Calculated properties

crystal, space group, functional, permittivity at 633 nm (ε1), permittivity at 633 nm (ε2)
Al4LaPd8, "I4/mmm, #139", r2SCAN, -5.7, 19